First-principles data

## CrPS4, sheet, +0.5% biaxial strain in its plane
PET-OMat-S (machine-learned potential) results
energy relative to the unstrained structure: 0.338 meV/atom
mean normal membrane stress (tension positive): 0.323 N/m

## Pb3ZrTi2O9 in #25, (010)-plane biaxial strain: +1%
DFT (r2SCAN) results
energy relative to the unstrained structure: 1.149 meV/atom
mean in-plane normal stress in the tension-positive convention: 1.629 GPa

## ordered Na2S0.5Se0.5 in #123, (001)-plane biaxial strain: +1%
r2SCAN+D3(BJ) results
energy relative to the unstrained structure: 0.717 meV/atom
mean in-plane normal stress in the tension-positive convention: 0.596 GPa

## hexagonal Mg2Ni in #180, (11-20)-plane biaxial strain: +1%
EAM (force field) results
remark: doubtful: it relaxed to a cell whose proportions differ from the given one's by over 8%
energy relative to the unstrained structure: 0.882 meV/atom
mean in-plane normal stress in the tension-positive convention: 0.711 GPa